Calculated properties

Compound  Space group  Method  Result
La3Co2(CN)2N  I4/mmm  r2SCAN meta-GGA  zz component of the Co electric-field-gradient tensor in its principal axis system -2.90 ×10²¹ V/m²; EFG asymmetry parameter η at the Co site 0.00; unsigned quadrupole coupling constant (QCC) of Co 29.5 MHz; frequency of the uppermost Co NQR line 6.32 MHz; zz component of the C electric-field-gradient tensor in its principal axis system -1.06 ×10²¹ V/m²; EFG asymmetry parameter η at the C site 0.00
CaCu  R-3m  r²SCAN+rVV10  zz component of the Ca electric-field-gradient tensor in its principal axis system -0.17 ×10²¹ V/m²; EFG asymmetry parameter η at the Ca site 0.00; unsigned quadrupole coupling constant (QCC) of Ca 0.167 MHz; frequency of the uppermost Ca NQR line 0.036 MHz; zz component of the Cu electric-field-gradient tensor in its principal axis system 4.25 ×10²¹ V/m²; EFG asymmetry parameter η at the Cu site 0.00
Y8PtGe3Te4  R-3m  r²SCAN+rVV10  zz component of the Ge electric-field-gradient tensor in its principal axis system 1.42 ×10²¹ V/m²; EFG asymmetry parameter η at the Ge site 0.93; unsigned quadrupole coupling constant (QCC) of Ge 6.72 MHz; frequency of the uppermost Ge NQR line 1.04 MHz
La(H2PO2)3  P-1  r2SCAN meta-GGA  zz component of the La electric-field-gradient tensor in its principal axis system -7.12 ×10²¹ V/m²; EFG asymmetry parameter η at the La site 0.96; unsigned quadrupole coupling constant (QCC) of La 35.5 MHz; frequency of the uppermost La NQR line 6.84 MHz
FrZnNiF6  Imma  r²SCAN+U  zz component of the Ni electric-field-gradient tensor in its principal axis system -13.8 ×10²¹ V/m²; EFG asymmetry parameter η at the Ni site 0.01; unsigned quadrupole coupling constant (QCC) of Ni 54.0 MHz; frequency of the uppermost Ni NQR line 27.0 MHz
CuGa2AsSe2  I-4m2  r2SCAN meta-GGA  zz component of the Cu electric-field-gradient tensor in its principal axis system -1.37 ×10²¹ V/m²; EFG asymmetry parameter η at the Cu site 0.00; unsigned quadrupole coupling constant (QCC) of Cu 7.28 MHz; frequency of the uppermost Cu NQR line 3.64 MHz; zz component of the Ga electric-field-gradient tensor in its principal axis system -3.03 ×10²¹ V/m²; EFG asymmetry parameter η at the Ga site 0.63
Ba2CaCu3O6  P4/mmm  r²SCAN+U  zz component of the Ba electric-field-gradient tensor in its principal axis system 5.74 ×10²¹ V/m²; EFG asymmetry parameter η at the Ba site 0.00; unsigned quadrupole coupling constant (QCC) of Ba 32.7 MHz; frequency of the uppermost Ba NQR line 16.4 MHz; zz component of the Ca electric-field-gradient tensor in its principal axis system -1.50 ×10²¹ V/m²; EFG asymmetry parameter η at the Ca site 0.00
Y[B(OH)4](SO4)·2H2O  P-1  r²SCAN+rVV10  zz component of the S electric-field-gradient tensor in its principal axis system -0.70 ×10²¹ V/m²; EFG asymmetry parameter η at the S site 0.18; unsigned quadrupole coupling constant (QCC) of S 1.18 MHz; frequency of the uppermost S NQR line 0.594 MHz
Pd14GaTe  Amm2  r2SCAN meta-GGA  zz component of the Ga electric-field-gradient tensor in its principal axis system 5.69 ×10²¹ V/m²; EFG asymmetry parameter η at the Ga site 0.86; unsigned quadrupole coupling constant (QCC) of Ga 23.5 MHz; frequency of the uppermost Ga NQR line 13.2 MHz; zz component of the Te electric-field-gradient tensor in its principal axis system -6.79 ×10²¹ V/m²; EFG asymmetry parameter η at the Te site 0.83
Sm2NBr2Cl  C2/m  r²SCAN+rVV10  zz component of the N electric-field-gradient tensor in its principal axis system 1.78 ×10²¹ V/m²; EFG asymmetry parameter η at the N site 0.23; unsigned quadrupole coupling constant (QCC) of N 0.880 MHz; frequency of the uppermost N NQR line 0.711 MHz; zz component of the Cl electric-field-gradient tensor in its principal axis system 3.58 ×10²¹ V/m²; EFG asymmetry parameter η at the Cl site 0.15
Tm5(BO3)2F9  C2/c  r2SCAN meta-GGA  zz component of the B electric-field-gradient tensor in its principal axis system 2.92 ×10²¹ V/m²; EFG asymmetry parameter η at the B site 0.04; unsigned quadrupole coupling constant (QCC) of B 2.87 MHz; frequency of the uppermost B NQR line 1.43 MHz
SrZnP14  Pnma  r2SCAN meta-GGA  zz component of the Sr electric-field-gradient tensor in its principal axis system 4.10 ×10²¹ V/m²; EFG asymmetry parameter η at the Sr site 0.53; unsigned quadrupole coupling constant (QCC) of Sr 30.2 MHz; frequency of the uppermost Sr NQR line 4.92 MHz; zz component of the Zn electric-field-gradient tensor in its principal axis system -2.83 ×10²¹ V/m²; EFG asymmetry parameter η at the Zn site 0.01